Simulation summary

Formula, Space group, Case, Theory, Minimum H-Cu distance [angstrom]
copper (Cu), No. 225, "Zn_Cu + H_i defect complex, 2.03 Å pair in a 108-site cell, 4 host atoms common to both first shells, H–Cu coordination number 5", r2SCAN meta-GGA, 1.71